Computed values

Task: estimate the r2SCAN+rVV10//rev-vdW-DF2 result for NH adlayer on the Si-terminated MoSi₂(112) surface (tetragonal phase) (A = 1.24 nm²) (remark: not checked against measurements).
Answer: average formation energy per adsorbate at a coverage of 0.8 nm⁻², relative to gas-phase NH₃ and H₂ -0.60 eV, average formation energy per adsorbate at a coverage of 2.4 nm⁻², relative to gas-phase NH₃ and H₂ -0.61 eV and average formation energy per adsorbate at a coverage of 4.8 nm⁻², relative to gas-phase NH₃ and H₂ -0.56 eV

Task: estimate the binary-encounter-Bethe (BEB) theory on Hartree-Fock orbitals with an ωB97M-V threshold result for gaseous SnMe3(OSiH3) (name: trimethyl(siloxo)tin) (remark: not checked against measurements).
Answer: ⟨σ_ion v⟩ for Maxwellian electrons at kT_e = 2 eV 3.2e-16 m³/s, ⟨σ_ion v⟩ for Maxwellian electrons at kT_e = 3 eV 2.9e-15 m³/s, ⟨σ_ion v⟩ for Maxwellian electrons at kT_e = 5 eV 2.1e-14 m³/s and ⟨σ_ion v⟩ for Maxwellian electrons at kT_e = 10 eV 1.2e-13 m³/s

Q: What does HSE06 on r2SCAN geometries give for an O atom (bonded to 2 In and 1 Ga; to 2 In, 1 Ga and 1 Zn without the defect; 2.78 Å from the defect) at an O vacancy holding one H (charge +1; as H on metal; the missing O was bonded to 3 In and 1 Ga; nearest metals Ga at 1.9 Å, In at 2.2 Å, In at 2.4 Å, In at 2.5 Å and Ga at 3.4 Å) in amorphous indium gallium zinc oxide with an atomic ratio of In:Ga:Zn = 2:1:2 (remark: such values missed their lab check; a learned potential made the glass)?
A: The C_Q (e²qQ/h) of ¹⁷O is 3.72 MHz.

Q: What does HSE06-D3(BJ)//r2SCAN+rVV10 give for the reaction Si-H* + ZrCl4 → Si-ZrCl3* + HCl (ligand exchange on a hydrogen-ended surface) on Si(111) with all top-layer Si atoms singly H-terminated (simulation cell of area 1.15 nm²) (remark: its k-points omit Γ, so the gap may be too wide)?
A: The E_LUMO of the reacted slab vs. vacuum (any gas-phase product removed) is -3.55 eV.

Q: What does ωB97M-V/SMD//B3LYP-D4 give for H₂F₃⁻-induced splitting of Si(OH)₃-OSiH₃ (SiO₂ model cluster) at its Si–O bond under aqueous conditions (associative attack at 1 molar etchant, with 3 more water molecules included explicitly) (remark: this method missed its lab check)?
A: The free energy of the pre-reaction complex with respect to the isolated reactants at 25 °C is 11.3 kJ mol⁻¹, the ΔG‡(TS1) vs. separated reactants (Si–F formation + H transfer, 25 °C) is 45.7 kJ mol⁻¹, the free-energy difference at 25 °C (first intermediate, an adduct, minus separated reactants) is 23.3 kJ mol⁻¹, the relative free energy of the second transition structure (H transfer) at 25 °C, with the sum of the isolated reactants set to zero is 33.2 kJ mol⁻¹, the Gibbs free energy of the second intermediate (adduct) relative to the separated reactants at 25 °C is 28.8 kJ mol⁻¹ and the G(TS3, H transfer) − G(isolated reactants) at 25 °C is 38.1 kJ mol⁻¹.

Task: estimate the r²SCAN result for the deformation-type intrinsic stacking fault (I2) on (0001) in hexagonal O1 Zn1 in P6₃mc (periodic images 47 Å apart) (remark: not checked against measurements).
Answer: calculated band gap reduction 0.053 eV, ΔE_VBM (E_VBM minus that of the perfect crystal) 0.030 eV and conduction band minimum relative to that of the pristine bulk -0.024 eV

Task: estimate the rev-vdW-DF2 result for the reaction HCOOH* + Cl* → HCOO* + HCl* on the Ru(0001) surface (remark: this method missed its lab check).
Answer: activation energy relative to the separately adsorbed reactants 0.95 eV

Q: What does r2SCAN+rVV10 give for (cyclopentadienyl)tris(dimethylamido)hafnium adsorbed on a full inhibitor layer of HCOOH (bound by HCOOH + OH* → CHO2* + H2O; 4.1 per nm²), less one molecule per cell, on amorphous SiO₂ surface bearing 4.1 OH groups per nm² (supercell area of 1.45 nm²) (remark: not checked against measurements; one patch of a glass that a learned potential made; the slab has a lower form)?
A: The molecular adsorption energy, E(surface + molecule) − E(surface) − E(molecule) is -1.06 eV.

Task: estimate the transition-state theory on ωB97M-V//r2SCAN+rVV10 result for HfCl4 adsorbed on a full inhibitor layer of benzenethiol (bound by PhSH + OH* → C6H5S* + H2O; 4.2 per nm²), less one molecule per cell, on amorphous HfO2 with 6.7 OH per nm² (1.19 nm² cell, gas at 10 Pa) (remark: not checked against measurements; one patch of a glass that a learned potential made; with estimated vibrations).
Answer: log10(θ) at adsorption-desorption equilibrium for the intact molecule, 250 °C, reactions ignored -0.3

Task: estimate the r²SCAN result for the nearest metal to an H on metal at an O vacancy holding one H (charge -1; with two electrons trapped on metals) in amorphous indium gallium zinc oxide with an atomic ratio of In:Ga:Zn = 3:1:1 (remark: such values missed their lab check; a learned potential made the glass; most sites may ionize in a larger cell; most sites are probably less stable than at charge +1).
Answer: mean abs(C_Q) of ⁶⁷Zn for 5 sites with Zn as that atom 19.2 MHz, lower end of the range of ⁶⁷Zn C_Q magnitudes across 5 sites occupied by zinc 15.6 MHz, highest absolute value of C_Q(⁶⁷Zn) across 5 Zn-occupied sites 24.2 MHz and 1σ spread in the magnitude of C_Q(⁶⁷Zn) across 5 Zn sites 3.3 MHz

Task: estimate the r²SCAN result for the 18 In atoms in amorphous In-Ga-Zn oxide (In:Ga:Zn = 1:1:2) (defect-free, quenched sample 6) (remark: such values missed their lab check, which had only other elements; a learned potential made the glass).
Answer: mean absolute ¹¹⁵In quadrupolar coupling constant C_Q over all sites 199 MHz, mean abs(C_Q) of ¹¹⁵In (8 sites, In–O CN = 5) 221 MHz and mean abs(C_Q) of ¹¹⁵In (10 sites, In–O CN = 6) 182 MHz

Q: What does r2SCAN+rVV10 give for the reaction Si-O + H2O → Si-OH + H-O of one molecule with one Si-O bond in amorphous Si2N2O (at one 1.64 Å bond picked as typical, with the attacked Si bonded to 1 O and 3 N, and the leaving O to 2 Si at an angle of 128° to the bond, before the molecule comes) (remark: a learned potential made the glass)?
A: The net Bader charge of the silicon atom under attack is 3.13 e and the Bader charge q(O) of the leaving atom is -1.64 e.

Task: estimate the GGA-PBEsol result for interstitial N at the coincidence interface of tetragonal MoSi2(110) with N-terminated wurtzite AlN(000-1) (1 solute per 0.71 nm², 4:9 surface unit cell match, twist angle 0.1°, AlN strain -2.8% and -3.1%) (remark: the same calculation in r2SCAN missed its lab check; an idealized interface, with no sites tried inside the AlN; the conductor would break within itself first; the fracture surfaces are metastable; includes a transfer of charge that parted faces wouldn't have).
Answer: Rice-Wang change in cleavage work per impurity atom (negative when embrittling), impurity left on the AlN side of the cleaved interface -0.14 eV

Q: What does r2SCAN+rVV10//rev-vdW-DF2 give for decomposition of adsorbed IrO(CH₂CHCHCH₂) to adsorbed IrO and adsorbed CH₂CHCHCH₂ on the Ir(111) surface (remark: the same calculation in rev-vdW-DF2 missed its lab check)?
A: The reaction barrier measured from the adsorbed reactant is 0.56 eV.

Task: estimate the GGA-PBEsol result for the point defect Bᵢ in rocksalt ZrN (ground-state configuration along the migration path) (remark: a rival form or path lies close; not checked against measurements).
Answer: algebraically smallest eigenvalue of Pij, the elastic dipole tensor (positive if the crystal expands) 12.9 eV, second-largest principal component of the elastic dipole tensor (positive if the defect expands the lattice) 26.1 eV and maximum eigenvalue of the elastic dipole tensor Pij (positive = expansive) 26.1 eV

Task: estimate the ωB97M-V//ωB97X-D3(BJ) result for the gas-phase dissociative ionization e⁻ + Zr(NH2)3 → Zr(NH2)2 + NH2⁺ + 2 e⁻ (remark: not checked against measurements; a ground state's spin is unsure; spin-contaminated).
Answer: thermodynamic energy threshold E_thr at 0 K 15.59 eV

Task: estimate the r2SCAN-D4//ωB97X-D3(BJ) (ωB97X-V for some structures) result for the reactant complex of the gas-phase protolysis Ni(tmeda)Cl2 + N2H4 → Ni(NH2NH)(tmeda)Cl + HCl (triplet; tmeda: tetramethylethylenediamine) (remark: not checked against measurements).
Answer: enthalpy relative to the separated reactants at 298 K -87.6 kJ mol⁻¹

Q: What does r2SCAN (VASP) give for Si substituting for C at the (0001) single Shockley-type stacking fault, (3,1) in Zhdanov notation, in hexagonal C1 Si1 in P6₃mc (polytype 4H, Zhdanov numbers along the outward normal of the Si face, net charge 0)?
A: The shortest silicon–silicon interatomic distance for the site closest to the fault is 2.146 Å, the off-center displacement of Si at the site closest to the fault plane is 0.02 Å, the d_min(Si–Si) far from the fault is 2.147 Å, the Si off-site displacement (far from the fault plane) is 0.02 Å and the defect relaxation volume away from the fault, in the bulk-like region is 15.7 Å³.

Q: What does rev-vdW-DF2//r2SCAN+rVV10 give for the removal of one surface atom as AlF(g) on F adsorbed on clean Al(110), coverage 26.7 nm⁻² (cell area 0.90 nm²) (remark: not checked against measurements; a rebuilt layer, which a real surface needn't reach; an upper bound)?
A: The removal energy at the easiest site found, with any ligands taken from the surface is 3.92 eV.

Task: estimate the r2SCAN+rVV10 result for a coherently strained Mo film on bare cubic TaN(100) (1 ML film) (remark: depends on the slab's thickness, as the crystal is unstable; a soft, vacancy-free slab, unlike the real crystal; the slab's layers can slide, which moves energies by 0.2 eV).
Answer: surface work function 4.12 eV, min. distance, first deposited layer to substrate nitrogen atoms 2.07 Å, average Bader charge of the first-layer atoms 0.10 e, layer-resolved Hirshfeld spin moment per atom of the top layer, absolute value 0.73 μ_B and top-layer d-band center, εd − EF -0.03 eV

Q: What does LAK give for cubic H1 Pd3 Tl1 in Pm3̄m (r²SCAN geometry)?
A: The ρλ at constant λ is 49.9 ×10⁻¹⁶ Ω m².

Q: What does r2SCAN+rVV10 give for Ni_i (intralayer) in free-standing monolayer 2H-MoTe₂?
A: The q at EF = E_VBM + Eg/2 is 0.00 e.

Task: estimate the r2SCAN+rVV10 result for the rutile polymorph of TiO₂ (film orientation: (001), biaxial strain: -0.5%, space group: P42/mnm, axes: ideal rutile cell with a ≤ b) (remark: not checked against measurements).
Answer: lattice parameter a 4.561 Å, b-axis length 4.561 Å, c-axis length 2.960 Å and volume per f.u. 30.79 Å³

Q: What does r2SCAN-D4/SMD//B3LYP-D4 with no outer waters give for the aqueous equilibrium [HfF6]²⁻ + F⁻ ⇌ [HfF7]³⁻ (remark: the same calculation in ωB97M-V/SMD missed its lab check; the method's mean absolute error on like measurements is 8.8 log units)?
A: The log K for binding at 25 °C is -1.8.